Simulation summary

Formula & System & Method & Zr-N distance (bond to the leaving group) [Å] \\
\hline
Zr(OH)$_3$-NH$_2$ in an aqueous medium & bond at the dash intact, prior to any attack & B3LYP-D4/C-PCM & 2.323 \\